Simulation summary

Q: What does r²SCAN+rVV10 give for the Fm-3m Ni (100)/Fm-3m CaO (100) interface?
A: The d_min (film–substrate) is 2.14 Å and the interface dipole Δ is 3.12 eV.